DFT results

According to PBEsol, ordered RuNiGe0.75Si1.25 (Pm, monoclinic) has an average first-shell bond length around the Ru site of 2.505 Å.